Simulation summary

| Crystal | System | Theory | Remark | Result |
|---|---|---|---|---|
| H-Si(111) surface with each top Si atom singly terminated | etch step (*Si)SiHF2 + H2O(g) → *SiH + SiHF2(OH)(g) (H2O breaking the last Si-Si back bond), 1.15 nm² supercell | transition-state theory on HSE06-D3(BJ)//r2SCAN+rVV10 | r2SCAN+rVV10 missed its lab check on barriers | log10 of the rate of crossing the barrier in s⁻¹ (from the gas at 1 Torr, per free site, 25 °C) -16.0; log10 of the rate of crossing the barrier in s⁻¹ (from the gas at 1 Torr, per free site, 250 °C) -8.2; log10 of the rate of crossing the barrier in s⁻¹ (from the gas at 1 Torr, per free site, 600 °C) -3.9; log10 of the rate constant of crossing the barrier in s⁻¹ (from the adsorbed state, 25 °C) -9.9; log10 of the rate constant of crossing the barrier in s⁻¹ (from the adsorbed state, 250 °C) -1.1 |
| β-Si3N4(0001) (OH: 6.0 nm⁻², NH: 6.0 nm⁻²) | etch step (*N)2(*NH)SiF + HF(g) → (*N)(*NH)SiF2 + *NH (HF breaking the Si-N back bond (to *N)), 1.50 nm² supercell | transition-state theory on RPBE//r2SCAN+rVV10 | r2SCAN+rVV10 missed its lab check on barriers; the saddle may be that of another motion; the surface is metastable, as it has a lower form | log10 of the rate of crossing the barrier in s⁻¹ (from the gas at 1 Torr, per free site, 25 °C) -18.7; log10 of the rate of crossing the barrier in s⁻¹ (from the gas at 1 Torr, per free site, 250 °C) -9.9; log10 of the rate of crossing the barrier in s⁻¹ (from the gas at 1 Torr, per free site, 600 °C) -5.2; log10 of the rate constant of crossing the barrier in s⁻¹ (from the adsorbed state, 25 °C) -11.7 |
| α-cristobalite SiO2(101) with 4.9 single Si-OH groups per nm² | etch step (*NH)2(*O)SiF + CH3F(g) → (*NH)(*O)SiF2 + *NH(CH3) (CH3F breaking the Si-N back bond; NH in place of two of the site's O neighbours), surface unit cell of 1.63 nm² | transition-state theory on ωB97M-V//r2SCAN+rVV10 with a CCSD(T) cluster correction | r2SCAN+rVV10 missed its lab check on barriers; a lower path may exist | log10 of the rate of crossing the barrier in s⁻¹ (from the gas at 1 Torr, per free site, 25 °C) -46.3; log10 of the rate of crossing the barrier in s⁻¹ (from the gas at 1 Torr, per free site, 250 °C) -25.8; log10 of the rate of crossing the barrier in s⁻¹ (from the gas at 1 Torr, per free site, 600 °C) -14.7; log10 of the rate constant of crossing the barrier in s⁻¹ (from the adsorbed state, 25 °C) -43.6; log10 of the rate constant of crossing the barrier in s⁻¹ (from the adsorbed state, 250 °C) -20.2; log10 of the rate constant of crossing the barrier in s⁻¹ (from the adsorbed state, 600 °C) -7.7 |
| bare In0.5Ga0.5As(110) | reaction PH3(g) → PH2* + H* (dissociative adsorption; PH2 goes to the Ga atom and H to the As atom) at two bonded surface atoms (bare Ga and bare As), surface cell area 1.46 nm² | transition-state theory on rev-vdW-DF2//r2SCAN+rVV10 | r2SCAN+rVV10 missed its lab check on barriers; one random arrangement of the alloy | log10 of the rate of crossing the barrier in s⁻¹ (from the gas at 1 Torr, per free site, 400 °C) -2.7; log10 of the rate of crossing the barrier in s⁻¹ (from the gas at 1 Torr, per free site, 550 °C) -1.7; log10 of the rate of crossing the barrier in s⁻¹ (from the gas at 1 Torr, per free site, 700 °C) -0.9; log10 of the rate constant of crossing the barrier in s⁻¹ (from the adsorbed state, 400 °C) 3.3; log10 of the rate constant of crossing the barrier in s⁻¹ (from the adsorbed state, 550 °C) 5.0; log10 of the rate constant of crossing the barrier in s⁻¹ (from the adsorbed state, 700 °C) 6.1 |
| adsorbate-free Si(001)-(2×1) | reaction SiH2Cl2(g) → SiHCl2* + H* (dissociative adsorption; SiHCl2 goes to the Ge atom and H to the Si atom) at neighbouring atoms of two dimers in one row (bare Si and bare Ge), surface cell area 2.36 nm² | transition-state theory on HSE06-D3(BJ)//r2SCAN+rVV10 | r2SCAN+rVV10 missed its lab check on barriers; the path was followed in a higher electronic state | log10 of the rate of crossing the barrier in s⁻¹ (from the gas at 1 Torr, per free site, 400 °C) 1.9; log10 of the rate of crossing the barrier in s⁻¹ (from the gas at 1 Torr, per free site, 600 °C) 1.8; log10 of the rate of crossing the barrier in s⁻¹ (from the gas at 1 Torr, per free site, 800 °C) 1.8; log10 of the rate of crossing the barrier in s⁻¹ (from the gas at 1 Torr, per free site, 1000 °C) 1.8; log10 of the rate constant of crossing the barrier in s⁻¹ (from the adsorbed state, 400 °C) 8.6; log10 of the rate constant of crossing the barrier in s⁻¹ (from the adsorbed state, 600 °C) 9.3 |
| α-Al2O3(0001), hydroxylated, 15.3 bridging OH groups/nm² | reaction O-AlEt2* + H2O → O-AlEt(OH)* + C2H6 (co-reactant's ligand exchange; following O-H* + AlEt3 → O-AlEt2* + C2H6; the grafted Al is bonded to one O and one OH of the surface), surface cell area 1.37 nm² | transition-state theory on RPBE//r2SCAN+rVV10 | r2SCAN+rVV10 missed its lab check on barriers | log10 of the rate of crossing the barrier in s⁻¹ (from the gas at 1 Torr, per free site, 100 °C) -7.5; log10 of the rate of crossing the barrier in s⁻¹ (from the gas at 1 Torr, per free site, 200 °C) -5.5; log10 of the rate of crossing the barrier in s⁻¹ (from the gas at 1 Torr, per free site, 300 °C) -4.2; log10 of the rate of crossing the barrier in s⁻¹ (from the gas at 1 Torr, per free site, 400 °C) -3.2; log10 of the rate constant of crossing the barrier in s⁻¹ (from the adsorbed state, 100 °C) -0.1; log10 of the rate constant of crossing the barrier in s⁻¹ (from the adsorbed state, 200 °C) 2.5 |
| H-terminated Ge(110) except at the reaction site | reaction Si3H8(g) → Si2H5* + SiH3* (dissociative adsorption) at two bonded surface atoms (bare Ge and bare Ge), surface cell area 1.36 nm² | transition-state theory on RPBE//r2SCAN+rVV10 | r2SCAN+rVV10 missed its lab check on barriers | log10 of the rate of crossing the barrier in s⁻¹ (from the gas at 1 Torr, per free site, 300 °C) -11.4; log10 of the rate of crossing the barrier in s⁻¹ (from the gas at 1 Torr, per free site, 400 °C) -9.7; log10 of the rate of crossing the barrier in s⁻¹ (from the gas at 1 Torr, per free site, 500 °C) -8.4 |
| amorphous InGaZnO4 with 6.9 OH per nm² | etch step *Ga + *OH + HF(g) → *Ga-F + H2O(g) (HF turning OH into H2O, with its F going to Ga), 1.16 nm² cell | transition-state theory on RPBE//r2SCAN+rVV10 | not checked against measurements; one patch of a glass that a learned potential made; the barrier may be largely the molecule's release from another site; the products lie above the transition state; the surface is metastable, as it has a lower form | log10 of the rate of crossing the barrier in s⁻¹ (from the gas at 1 Torr, per free site, 600 °C) 0.3; log10 of the rate constant of crossing the barrier in s⁻¹ (from the adsorbed state, 25 °C) 0.9; log10 of the rate constant of crossing the barrier in s⁻¹ (from the adsorbed state, 250 °C) 5.6; log10 of the rate constant of crossing the barrier in s⁻¹ (from the adsorbed state, 600 °C) 8.2 |
| HfF4 (100) | ligand transfer F* + BCl3 → Cl* + BFCl2, which hands Cl to a top Hf atom (originally bonded to 6 F), surface unit cell of 1.52 nm² | transition-state theory on HSE06-D3(BJ)//r2SCAN+rVV10 | r2SCAN+rVV10 missed its lab check on barriers | log10 of the rate of crossing the barrier in s⁻¹ (from the gas at 1 Torr, per free site, 150 °C) 2.9; log10 of the rate of crossing the barrier in s⁻¹ (from the gas at 1 Torr, per free site, 250 °C) 2.5; log10 of the rate of crossing the barrier in s⁻¹ (from the gas at 1 Torr, per free site, 350 °C) 2.3; log10 of the rate constant of crossing the barrier in s⁻¹ (from the adsorbed state, 150 °C) 9.0; log10 of the rate constant of crossing the barrier in s⁻¹ (from the adsorbed state, 250 °C) 9.6; log10 of the rate constant of crossing the barrier in s⁻¹ (from the adsorbed state, 350 °C) 10.0 |
| ZrF4 (β polymorph), (100) surface | ligand transfer F* + AlCl(CH3)2 → CH3* + AlFCl(CH3), which hands CH3 to a top Zr atom (originally bonded to 6 F), surface unit cell of 1.54 nm² | transition-state theory on rev-vdW-DF2//r2SCAN+rVV10 | r2SCAN+rVV10 missed its lab check on barriers; a higher saddle may lie on the way; the barrier may be largely the molecule's release from another site; the products lie above the transition state | log10 of the rate of crossing the barrier in s⁻¹ (from the gas at 1 Torr, per free site, 250 °C) 3.8; log10 of the rate of crossing the barrier in s⁻¹ (from the gas at 1 Torr, per free site, 350 °C) 3.0; log10 of the rate constant of crossing the barrier in s⁻¹ (from the adsorbed state, 150 °C) 1.8; log10 of the rate constant of crossing the barrier in s⁻¹ (from the adsorbed state, 250 °C) 3.8; log10 of the rate constant of crossing the barrier in s⁻¹ (from the adsorbed state, 350 °C) 5.2 |
| otherwise H-saturated 4H-SiC(11-20) | reaction SiH4(g) → SiH3* + H* (dissociative adsorption; SiH3 goes to the C atom and H to the Si atom) at two bonded surface atoms (bare Si and bare C), surface cell area 1.07 nm² | transition-state theory on HSE06-D3(BJ)//r2SCAN+rVV10 | r2SCAN+rVV10 missed its lab check on barriers | log10 of the rate of crossing the barrier in s⁻¹ (from the gas at 1 Torr, per free site, 1100 °C) 3.7; log10 of the rate of crossing the barrier in s⁻¹ (from the gas at 1 Torr, per free site, 1350 °C) 3.6; log10 of the rate of crossing the barrier in s⁻¹ (from the gas at 1 Torr, per free site, 1600 °C) 3.5; log10 of the rate constant of crossing the barrier in s⁻¹ (from the adsorbed state, 1100 °C) 11.2; log10 of the rate constant of crossing the barrier in s⁻¹ (from the adsorbed state, 1350 °C) 11.2 |
| H-terminated AlN(0001) | reaction GaCH3(g) + H* → GaH(CH3)* (insertion in a surface bond) at a surface Al atom, 0.75 ML H coverage, 1.00 nm² surface cell | transition-state theory on rev-vdW-DF2//r2SCAN+rVV10 | not checked against measurements; the saddle may be that of another motion | log10 of the rate of crossing the barrier in s⁻¹ (from the gas at 1 Torr, per free site, 1600 °C) 4.4; log10 of the rate constant of crossing the barrier in s⁻¹ (from the adsorbed state, 1100 °C) 7.7; log10 of the rate constant of crossing the barrier in s⁻¹ (from the adsorbed state, 1350 °C) 8.5; log10 of the rate constant of crossing the barrier in s⁻¹ (from the adsorbed state, 1600 °C) 9.1 |
| clean α-MoO3(010) | ligand transfer O* + CF4 → O-CF3* + F*, which hands F to a top Mo atom (originally bonded to 6 O), surface unit cell of 1.29 nm² | transition-state theory on r2SCAN+rVV10 | not checked against measurements; the slab may be too thin | log10 of the rate of crossing the barrier in s⁻¹ (from the gas at 1 Torr, per free site, 150 °C) -32.4; log10 of the rate of crossing the barrier in s⁻¹ (from the gas at 1 Torr, per free site, 250 °C) -25.8; log10 of the rate of crossing the barrier in s⁻¹ (from the gas at 1 Torr, per free site, 350 °C) -21.3; log10 of the rate constant of crossing the barrier in s⁻¹ (from the adsorbed state, 150 °C) -24.5; log10 of the rate constant of crossing the barrier in s⁻¹ (from the adsorbed state, 250 °C) -17.6; log10 of the rate constant of crossing the barrier in s⁻¹ (from the adsorbed state, 350 °C) -12.8 |
| hydroxylated m-HfO2(001), OH_br density = 7.6 nm⁻² (br = bridging) | reaction O-H* + ZnEt2 → O-ZnEt* + C2H6 (first ligand exchange), surface cell area 1.06 nm² | transition-state theory on RPBE//r2SCAN+rVV10 | r2SCAN+rVV10 missed its lab check on barriers | log10 of the rate of crossing the barrier in s⁻¹ (from the gas at 1 Torr, per free site, 100 °C) -12.8; log10 of the rate of crossing the barrier in s⁻¹ (from the gas at 1 Torr, per free site, 200 °C) -10.2; log10 of the rate of crossing the barrier in s⁻¹ (from the gas at 1 Torr, per free site, 300 °C) -8.4; log10 of the rate of crossing the barrier in s⁻¹ (from the gas at 1 Torr, per free site, 400 °C) -7.2 |
| bare wurtzite ZnO(10-10) | etch step CH3F(g) → CH3 (on 1 O) + F (on 2 Zn) (CH3F breaking its C-F bond), 1.34 nm² cell | transition-state theory on rev-vdW-DF2//r2SCAN+rVV10 | not checked against measurements | log10 of the rate of crossing the barrier in s⁻¹ (from the gas at 1 Torr, per free site, 25 °C) -17.6; log10 of the rate of crossing the barrier in s⁻¹ (from the gas at 1 Torr, per free site, 250 °C) -8.9; log10 of the rate of crossing the barrier in s⁻¹ (from the gas at 1 Torr, per free site, 600 °C) -4.0; log10 of the rate constant of crossing the barrier in s⁻¹ (from the adsorbed state, 25 °C) -15.1; log10 of the rate constant of crossing the barrier in s⁻¹ (from the adsorbed state, 250 °C) -3.4; log10 of the rate constant of crossing the barrier in s⁻¹ (from the adsorbed state, 600 °C) 2.8 |